Computed values

| crystal | case | functional | shortest Ce–O(carboxyl) bond length [Å] | longest bond distance between Ce and a carboxyl O of the ligand [Å] | bond length from Ce to the ligand's alcohol OH [Å] | shortest Ce–OH2 bond length [Å] | maximum Ce–O distance to coordinated water [Å] |
|---|---|---|---|---|---|---|---|
| aqueous [Ce(C6H5O7)(H2O)6] | capped square antiprismatic, doublet, ligand bound by 1 alcohol OH and 2 carboxyl O, protonated at coordinated alcohol O; ligand, in any protonation state: citrate | B3LYP-D4/C-PCM with no outer waters | 2.436 | 2.538 | 2.505 | 2.612 | 2.651 |